{"formula": "NiAg", "sg": "R-3m", "case": "at 1.5 GPa", "xc": "PW91", "remark": "doubtful", "DOS within ~0.2 eV of E_F [states/eV per atom]": 0.947, "spin polarization P close to the Fermi level [%]": -45.66}
{"formula": "Si4GeSn3", "sg": "Cm", "case": "+2% uniaxial strain along [100], other dimensions held", "xc": "vdW-DF-cx", "DOS within ~0.2 eV of E_F [states/eV per atom]": 0.032}